Relaxed structures from a DFT study of Fe on Zn's site at the Se core of the 30° Shockley partial in ZnSe (F-43m)

They can include metastable forms and reference structures, such as a clean host or a free molecule. Learned potentials proposed many of the starting structures, and made any amorphous part.

The defect in the dipole's cell (FeSe288Zn287, net moment 4 μB), relaxed in r2SCAN:
576
Lattice="21.4935 -19.6491 0.9503 20.2659 19.6491 -1.1305 0 0 16.0278" pbc="T T T"
Se 11.007 9.374 -0.537
Zn 27.24 10.263 -0.523
Se 27.239 12.689 -0.484
Se 15.692 6.113 -0.378
Zn 24.957 6.978 -0.412
Se 17.988 9.385 -0.378
Se 24.939 9.415 -0.43
Zn 13.329 10.177 -0.438
Zn 20.301 10.21 -0.376
Se 13.355 12.655 -0.435
Se 20.312 12.663 -0.354
Zn 15.685 13.459 -0.364
Zn 22.63 13.501 -0.387
Zn 22.724 3.688 -0.267
Se 22.666 6.133 -0.349
Zn 18.002 6.927 -0.345
Se 22.662 15.947 -0.318
Zn 18.073 16.758 -0.271
Se 25.249 -0.425 -0.068
Zn 20.612 0.408 -0.084
Zn 27.491 0.465 -0.092
Zn 13.725 0.394 -0.049
Se 16.166 -3.692 0.142
Zn 18.452 -2.864 0.082
Zn 25.427 -2.884 0.122
Se 27.865 -6.952 0.249
Se 30.203 -3.631 0.232
Se 13.92 -6.967 0.327
Zn 30.186 -6.137 0.325
Zn 11.552 -2.873 0.279
Zn 9.295 -6.147 0.539
Se 9.277 -3.734 0.61
Zn 32.554 -2.919 0.573
Se 37.229 -3.723 0.659
Zn 4.722 -2.85 0.746
Se 39.684 -0.429 0.805
Se 4.794 -0.402 0.855
Se 32.766 -0.42 0.853
Zn 37.409 0.414 0.855
Zn 2.532 0.429 0.95
Fe 9.479 0.239 1.11
Se 37.579 2.862 1.057
Zn 5.125 3.672 1.193
Zn 33.082 3.796 1.201
Se 33.067 6.21 1.269
Zn 30.741 0.669 1.404
Se 9.836 2.743 1.381
Zn 7.52 6.891 1.398
Se 30.753 3.034 1.452
Se 12.169 6.049 1.536
Zn 28.412 7.034 1.458
Se 28.409 9.455 1.469
Zn 26.083 13.508 1.532
Zn 12.173 3.541 1.602
Se 26.133 6.161 1.588
Zn 14.481 6.884 1.613
Se 14.494 9.362 1.573
Se 21.466 9.395 1.626
Zn 16.813 10.182 1.623
Zn 23.772 10.229 1.581
Se 16.838 12.648 1.64
Se 23.771 12.669 1.608
Se 16.957 2.851 1.726
Se 23.9 2.858 1.745
Zn 19.251 3.669 1.746
Zn 26.16 3.727 1.662
Se 19.187 6.123 1.665
Zn 21.488 6.947 1.653
Zn 19.161 13.475 1.654
Se 19.207 15.933 1.724
Zn 21.537 16.778 1.699
Se 21.789 -0.42 1.935
Se 28.709 -0.41 1.937
Zn 17.15 0.401 1.916
Zn 24.066 0.414 1.918
Se 14.884 -0.425 1.969
Se 24.251 -16.767 2.107
Zn 19.64 -15.945 2.133
Se 19.631 -3.683 2.095
Se 26.64 -3.678 2.147
Zn 14.978 -2.867 2.134
Zn 21.929 -2.871 2.084
Se 19.701 -13.494 2.207
Se 26.66 -13.506 2.225
Zn 22.027 -12.673 2.189
Se 22.042 -10.216 2.21
Zn 17.416 -9.389 2.247
Zn 24.365 -9.411 2.227
Se 17.386 -6.948 2.226
Se 24.356 -6.946 2.191
Zn 26.676 -6.154 2.237
Zn 19.69 -6.132 2.178
Zn 28.961 -2.899 2.192
Zn 15.124 -12.641 2.291
Se 29.019 -10.266 2.317
Se 15.105 -10.211 2.326
Se 31.353 -6.958 2.348
Zn 12.751 -6.134 2.332
Se 12.708 -3.715 2.28
Zn 31.338 -9.451 2.402
Zn 10.461 -9.386 2.48
Se 10.449 -6.966 2.527
Zn 33.688 -6.186 2.513
Se 33.732 -3.703 2.579
Zn 8.125 -2.842 2.624
Se 5.819 -3.714 2.733
Zn 36.086 -2.906 2.666
Se 36.231 -0.438 2.844
Zn 40.853 0.418 2.818
Se 1.371 -0.413 2.947
Zn 5.98 0.381 2.871
Zn 33.989 0.461 2.878
Se 8.173 -0.483 2.977
Zn 36.476 3.717 3.073
Se 6.265 2.845 3.2
Se 34.15 2.887 3.183
Zn 31.912 7.028 3.291
Zn 8.675 3.5 3.387
Se 8.673 6.03 3.407
Se 29.591 6.236 3.448
Zn 29.554 3.829 3.471
Zn 10.988 6.871 3.517
Se 11.003 9.365 3.468
Zn 27.24 10.264 3.485
Se 27.237 12.689 3.521
Se 13.438 2.802 3.639
Se 15.689 6.105 3.626
Zn 24.957 6.978 3.596
Se 17.987 9.382 3.629
Se 24.939 9.415 3.577
Zn 13.326 10.173 3.567
Zn 20.301 10.209 3.631
Se 13.353 12.652 3.571
Zn 15.683 13.458 3.643
Zn 22.63 13.5 3.621
Se 27.335 2.889 3.671
Zn 15.73 3.639 3.705
Zn 22.724 3.688 3.741
Se 22.666 6.133 3.659
Zn 17.999 6.923 3.66
Se 20.313 12.662 3.653
Se 22.662 15.947 3.692
Zn 18.072 16.758 3.736
Se 11.417 -0.494 3.829
Se 20.441 2.855 3.764
Se 18.328 -0.417 3.937
Se 25.25 -0.426 3.939
Zn 20.608 0.407 3.923
Zn 27.492 0.465 3.915
Zn 13.637 0.328 3.965
Se 20.767 -16.777 4.128
Zn 23.106 -15.949 4.112
Se 16.157 -3.686 4.147
Se 23.121 -3.684 4.101
Zn 18.446 -2.865 4.089
Zn 25.429 -2.885 4.129
Se 23.172 -13.49 4.189
Zn 18.567 -12.665 4.219
Zn 25.507 -12.687 4.221
Se 18.568 -10.217 4.245
Se 25.529 -10.218 4.236
Zn 20.884 -9.401 4.214
Se 20.863 -6.948 4.185
Zn 16.214 -6.125 4.23
Zn 23.175 -6.143 4.187
Se 30.203 -3.629 4.239
Se 16.247 -13.492 4.282
Zn 13.943 -9.388 4.338
Zn 27.86 -9.429 4.302
Se 13.916 -6.96 4.329
Se 27.864 -6.945 4.255
Zn 30.187 -6.135 4.332
Zn 11.553 -2.832 4.307
Se 11.628 -10.2 4.466
Zn 9.288 -6.132 4.549
Se 9.27 -3.723 4.608
Zn 32.555 -2.918 4.58
Se 37.228 -3.724 4.666
Zn 4.721 -2.851 4.758
Se 39.684 -0.429 4.811
Se 4.79 -0.402 4.886
Se 32.767 -0.42 4.86
Zn 37.409 0.414 4.862
Zn 2.528 0.428 4.968
Se 37.58 2.862 5.065
Zn 5.11 3.68 5.187
Zn 33.082 3.796 5.209
Se 33.067 6.21 5.277
Zn 30.742 0.67 5.411
Se 9.9 2.77 5.446
Zn 7.513 6.905 5.376
Se 30.753 3.034 5.459
Se 12.184 6.088 5.542
Zn 28.412 7.034 5.465
Se 28.409 9.455 5.476
Zn 26.092 13.52 5.537
Zn 12.208 3.605 5.593
Se 26.133 6.16 5.595
Zn 14.5 6.901 5.617
Se 14.499 9.374 5.579
Se 21.468 9.398 5.633
Zn 16.818 10.187 5.629
Zn 23.775 10.235 5.587
Se 16.839 12.651 5.646
Se 23.778 12.677 5.615
Se 16.952 2.851 5.731
Zn 26.161 3.727 5.669
Se 19.185 6.123 5.672
Zn 21.487 6.949 5.66
Zn 19.162 13.477 5.661
Se 19.206 15.933 5.731
Zn 21.533 16.777 5.707
Zn 10.265 0.282 5.76
Se 23.901 2.857 5.752
Zn 19.247 3.669 5.753
Se 21.788 -0.42 5.941
Se 28.71 -0.41 5.944
Zn 17.14 0.401 5.922
Zn 24.065 0.414 5.924
Se 14.873 -0.428 5.976
Se 24.243 -16.766 6.114
Zn 19.642 -15.946 6.14
Se 19.63 -3.683 6.1
Zn 21.928 -2.872 6.09
Se 19.702 -13.494 6.215
Se 26.656 -13.5 6.227
Zn 22.029 -12.674 6.197
Se 22.043 -10.216 6.218
Zn 24.366 -9.412 6.236
Se 17.385 -6.948 6.23
Se 24.356 -6.947 6.199
Zn 26.676 -6.156 6.247
Zn 19.69 -6.132 6.184
Se 26.641 -3.678 6.155
Zn 14.979 -2.867 6.15
Zn 28.961 -2.899 6.2
Zn 15.124 -12.639 6.297
Se 29.017 -10.257 6.315
Se 15.104 -10.209 6.331
Zn 17.416 -9.389 6.253
Zn 12.75 -6.142 6.341
Se 12.709 -3.721 6.287
Zn 31.34 -9.453 6.407
Se 31.353 -6.959 6.355
Zn 10.46 -9.388 6.485
Se 10.447 -6.968 6.529
Zn 33.688 -6.187 6.52
Se 33.733 -3.703 6.586
Zn 8.161 -2.853 6.643
Se 5.841 -3.697 6.741
Zn 36.087 -2.907 6.674
Zn 40.848 0.419 6.828
Se 8.209 -0.435 6.904
Se 36.232 -0.438 6.852
Zn 5.976 0.444 6.877
Zn 33.991 0.461 6.886
Se 1.363 -0.414 6.959
Zn 36.477 3.717 7.08
Se 6.273 2.885 7.196
Se 34.15 2.887 7.19
Zn 31.911 7.028 7.298
Zn 8.671 3.62 7.377
Se 8.665 6.102 7.403
Zn 29.554 3.829 7.478
Se 29.591 6.235 7.455
Zn 11 6.882 7.532
Se 11.007 9.374 7.478
Zn 27.24 10.265 7.491
Se 27.237 12.691 7.529
Se 13.446 2.83 7.642
Se 15.69 6.112 7.636
Zn 24.956 6.979 7.602
Se 17.988 9.385 7.636
Se 24.939 9.416 7.584
Zn 13.329 10.177 7.576
Zn 20.301 10.21 7.638
Se 13.355 12.655 7.579
Zn 22.631 13.501 7.628
Se 27.335 2.889 7.678
Zn 15.747 3.65 7.718
Zn 22.723 3.688 7.747
Se 22.666 6.133 7.665
Zn 18.001 6.926 7.669
Se 20.313 12.663 7.66
Zn 15.685 13.459 7.651
Se 22.664 15.948 7.696
Zn 18.074 16.758 7.744
Se 20.44 2.854 7.77
Se 11.447 -0.461 7.925
Se 18.327 -0.418 7.939
Se 25.249 -0.425 7.945
Zn 20.607 0.407 7.928
Zn 27.492 0.465 7.922
Zn 13.692 0.389 7.975
Se 20.767 -16.777 8.136
Zn 23.106 -15.948 8.124
Se 23.121 -3.684 8.107
Zn 18.448 -2.865 8.095
Zn 25.428 -2.884 8.136
Se 23.174 -13.489 8.198
Zn 18.566 -12.665 8.225
Zn 25.512 -12.69 8.233
Se 25.53 -10.221 8.245
Zn 20.884 -9.401 8.221
Se 20.863 -6.948 8.191
Zn 16.214 -6.129 8.236
Zn 23.174 -6.143 8.194
Se 16.162 -3.691 8.154
Se 30.203 -3.631 8.246
Se 16.246 -13.491 8.288
Se 18.568 -10.217 8.251
Zn 13.943 -9.39 8.345
Zn 27.864 -9.439 8.314
Se 13.917 -6.963 8.337
Se 27.865 -6.952 8.263
Zn 30.186 -6.137 8.339
Zn 11.543 -2.862 8.293
Se 11.627 -10.2 8.473
Zn 9.29 -6.143 8.553
Se 9.271 -3.729 8.623
Zn 32.554 -2.919 8.587
Se 37.229 -3.723 8.674
Zn 4.724 -2.85 8.762
Se 39.685 -0.429 8.822
Se 4.803 -0.402 8.873
Se 32.766 -0.42 8.866
Zn 37.41 0.414 8.871
Zn 2.539 0.428 8.969
Zn 9.387 0.278 9.062
Se 37.58 2.862 9.072
Zn 5.122 3.674 9.21
Zn 33.082 3.796 9.215
Se 33.067 6.21 9.283
Zn 30.741 0.669 9.419
Se 9.816 2.759 9.385
Zn 7.519 6.893 9.415
Se 30.753 3.034 9.466
Zn 28.412 7.035 9.472
Se 28.409 9.456 9.482
Zn 26.085 13.513 9.547
Zn 12.171 3.533 9.607
Se 12.165 6.043 9.551
Se 26.132 6.161 9.602
Zn 14.478 6.881 9.627
Se 14.492 9.36 9.587
Se 21.466 9.396 9.64
Zn 16.812 10.181 9.637
Zn 23.773 10.231 9.595
Se 23.773 12.672 9.622
Se 16.956 2.85 9.74
Zn 26.16 3.727 9.676
Se 19.187 6.122 9.679
Zn 21.488 6.947 9.667
Se 16.838 12.647 9.653
Zn 19.161 13.475 9.668
Se 19.209 15.932 9.738
Zn 21.539 16.777 9.714
Se 23.9 2.858 9.759
Zn 19.25 3.669 9.761
Se 21.788 -0.42 9.946
Zn 17.143 0.399 9.927
Zn 24.065 0.414 9.93
Se 14.876 -0.425 9.981
Se 28.709 -0.41 9.951
Se 24.25 -16.767 10.121
Zn 19.641 -15.946 10.148
Se 19.63 -3.683 10.107
Zn 14.972 -2.868 10.147
Zn 21.928 -2.872 10.097
Se 19.702 -13.494 10.222
Se 26.66 -13.505 10.24
Zn 22.028 -12.674 10.204
Se 22.043 -10.216 10.225
Zn 24.365 -9.412 10.242
Se 17.385 -6.948 10.238
Se 24.356 -6.946 10.206
Zn 19.69 -6.132 10.191
Se 26.64 -3.678 10.161
Zn 28.961 -2.899 10.206
Zn 15.124 -12.64 10.304
Se 29.019 -10.264 10.332
Se 15.104 -10.21 10.337
Zn 17.416 -9.389 10.26
Zn 26.676 -6.155 10.251
Zn 12.749 -6.132 10.344
Se 12.702 -3.713 10.292
Zn 31.338 -9.451 10.416
Se 31.352 -6.958 10.363
Zn 10.46 -9.384 10.492
Se 10.447 -6.965 10.538
Zn 33.688 -6.186 10.527
Se 33.732 -3.703 10.593
Zn 8.133 -2.824 10.64
Se 5.827 -3.709 10.748
Zn 36.086 -2.907 10.68
Zn 40.859 0.417 10.834
Se 36.23 -0.438 10.859
Zn 6.014 0.366 10.885
Zn 33.989 0.461 10.892
Se 8.224 -0.466 10.993
Se 1.379 -0.414 10.965
Zn 36.476 3.717 11.088
Se 6.262 2.84 11.213
Se 34.149 2.887 11.197
Zn 31.911 7.027 11.304
Zn 8.662 3.501 11.402
Se 8.672 6.031 11.422
Zn 29.554 3.829 11.485
Se 29.591 6.235 11.462
Zn 10.988 6.87 11.533
Se 11.003 9.363 11.482
Zn 27.239 10.263 11.499
Se 27.237 12.688 11.536
Se 13.433 2.799 11.65
Se 15.688 6.104 11.64
Zn 24.956 6.978 11.61
Se 17.987 9.382 11.643
Se 24.938 9.415 11.591
Zn 13.326 10.172 11.581
Zn 20.3 10.209 11.645
Se 13.353 12.651 11.584
Zn 22.631 13.5 11.635
Se 27.335 2.889 11.685
Zn 15.726 3.638 11.718
Se 22.666 6.133 11.672
Zn 17.997 6.922 11.674
Se 20.313 12.662 11.667
Zn 15.683 13.457 11.656
Se 22.666 15.947 11.706
Zn 18.073 16.757 11.749
Se 20.441 2.854 11.777
Zn 22.724 3.688 11.754
Se 11.435 -0.508 11.877
Se 18.331 -0.418 11.944
Zn 20.61 0.407 11.934
Zn 27.491 0.465 11.928
Se 25.249 -0.426 11.952
Zn 13.645 0.325 11.99
Se 20.769 -16.778 12.143
Zn 23.108 -15.951 12.129
Se 23.121 -3.684 12.114
Zn 18.445 -2.865 12.101
Zn 25.428 -2.885 12.143
Se 23.173 -13.491 12.204
Zn 18.566 -12.664 12.233
Zn 25.508 -12.689 12.239
Zn 20.884 -9.401 12.228
Se 20.863 -6.947 12.198
Zn 16.213 -6.126 12.242
Zn 23.175 -6.143 12.201
Se 16.156 -3.687 12.158
Se 16.246 -13.491 12.296
Se 18.568 -10.217 12.258
Se 25.529 -10.219 12.251
Zn 13.943 -9.39 12.35
Zn 27.86 -9.43 12.318
Se 13.916 -6.962 12.339
Se 27.864 -6.946 12.27
Zn 30.186 -6.135 12.346
Se 30.203 -3.63 12.253
Zn 11.56 -2.842 12.335
Se 11.628 -10.201 12.478
Zn 9.287 -6.134 12.563
Se 9.272 -3.727 12.62
Zn 32.554 -2.918 12.594
Se 37.228 -3.725 12.68
Zn 4.726 -2.853 12.774
Se 39.684 -0.429 12.824
Se 4.814 -0.405 12.903
Se 32.766 -0.42 12.874
Zn 37.409 0.414 12.875
Zn 2.548 0.425 12.983
Se 37.58 2.862 13.079
Zn 5.117 3.675 13.207
Zn 33.082 3.796 13.223
Se 33.066 6.21 13.29
Zn 30.741 0.67 13.425
Zn 7.515 6.901 13.395
Se 9.895 2.767 13.457
Se 30.753 3.034 13.473
Zn 28.412 7.033 13.479
Se 28.408 9.453 13.489
Zn 12.206 3.599 13.607
Se 12.184 6.084 13.557
Se 26.133 6.159 13.609
Zn 14.498 6.899 13.632
Se 14.498 9.373 13.593
Se 21.467 9.398 13.647
Zn 16.817 10.187 13.643
Zn 23.774 10.234 13.602
Se 23.778 12.676 13.629
Zn 26.092 13.517 13.553
Se 16.953 2.852 13.743
Zn 26.161 3.726 13.683
Se 19.186 6.124 13.685
Zn 21.488 6.949 13.673
Se 16.839 12.651 13.66
Zn 19.162 13.476 13.675
Se 19.206 15.933 13.745
Zn 21.534 16.777 13.72
Zn 10.242 0.282 13.78
Se 23.901 2.857 13.766
Zn 19.248 3.67 13.766
Zn 17.158 0.403 13.935
Zn 24.065 0.414 13.937
Se 14.897 -0.431 13.988
Se 21.788 -0.42 13.954
Se 28.709 -0.41 13.958
Se 24.248 -16.768 14.13
Se 19.63 -3.683 14.113
Zn 21.928 -2.871 14.103
Zn 19.642 -15.946 14.154
Se 19.702 -13.494 14.228
Se 26.658 -13.504 14.242
Zn 22.028 -12.674 14.211
Se 22.043 -10.216 14.232
Zn 24.366 -9.412 14.25
Se 17.384 -6.947 14.243
Se 24.356 -6.947 14.213
Zn 19.689 -6.132 14.198
Se 26.64 -3.678 14.169
Zn 14.985 -2.87 14.165
Zn 28.961 -2.899 14.213
Zn 15.123 -12.639 14.311
Se 29.018 -10.26 14.331
Se 15.103 -10.209 14.344
Zn 17.415 -9.389 14.266
Zn 26.676 -6.156 14.261
Se 12.72 -3.736 14.306
Zn 31.34 -9.453 14.421
Se 31.353 -6.959 14.369
Zn 12.754 -6.154 14.357
Zn 10.46 -9.391 14.499
Se 10.448 -6.971 14.542
Zn 33.688 -6.187 14.534
Se 33.733 -3.703 14.599
Zn 8.165 -2.86 14.652
Zn 36.087 -2.907 14.687
Se 5.843 -3.701 14.757
Zn 40.849 0.419 14.838
Se 36.231 -0.438 14.865
Zn 6.005 0.434 14.901
Zn 33.99 0.461 14.899
Se 8.23 -0.457 14.978
Se 1.365 -0.414 14.966
Zn 36.476 3.717 15.094
Se 6.283 2.878 15.213
Se 34.149 2.887 15.204
Zn 31.911 7.027 15.312
Zn 8.683 3.603 15.406
Se 8.669 6.093 15.419
Zn 29.554 3.829 15.493
Se 29.591 6.235 15.469
Zn 10.999 6.882 15.546
Se 13.446 2.832 15.66
Se 27.335 2.889 15.692
Zn 15.748 3.65 15.73
Se 20.44 2.855 15.783
Se 11.493 -0.474 15.915
Se 18.334 -0.417 15.957
Se 20.768 -16.777 16.15
Zn 23.108 -15.95 16.137
Se 23.12 -3.683 16.121
Se 23.174 -13.49 16.211
Zn 18.566 -12.664 16.239
Zn 25.512 -12.691 16.246
Zn 20.883 -9.4 16.235
Se 20.862 -6.947 16.205
Zn 23.174 -6.142 16.207
Se 16.245 -13.491 16.302
Se 18.567 -10.216 16.265
Se 25.53 -10.221 16.258
Zn 27.864 -9.439 16.328
Zn 16.216 -6.13 16.251
Zn 13.944 -9.394 16.361
Se 11.627 -10.201 16.487
